First-principles data

When a sheet of AgF (+1% biaxial strain in its plane) is calculated with hybrid DFT (HSE06), the electron affinity χ is 4.91 eV.